When the aqueous cleavage of the Ti-O bond of Ti(OH)F2-OTi(OH)3 (a cluster model of TiO2) by HF (3 further explicit waters, etchant at 1 mol/L, a path on which the metal first binds the new group) is calculated with ωB97M-V/C-PCM//B3LYP-D4 (remark: this method missed its lab check; no saddle was found, so a constrained structure stands in for it; includes the metal's uptake of water; the metal may hold too few waters; forms with a further bridge, which can be much lower, were left out), the ΔG‡(TS2) with respect to the separated reactants for Ti–O bond scission at 25 °C is 0.7 kJ mol⁻¹.